First-principles data

HSE06 on r2SCAN geometries run on amorphous InGaZnO4 with a low mass density of 5.53 g cm⁻³, Zn atom (bonded to 4 O; 3.34 Å from the defect) at an O vacancy holding one H (charge -1; as H on metal; the missing O was bonded to 3 In and 1 Ga; nearest metals Ga at 2.0 Å, In at 2.2 Å, In at 2.3 Å, In at 2.7 Å and In at 3.0 Å) (remark: such values missed their lab check; a learned potential made the glass; metals trap two of the electrons, and in HSE06 such forms are almost never as stable as charge +1) finished: nuclear quadrupole coupling constant C_Q of ⁶⁷Zn = 17.0 MHz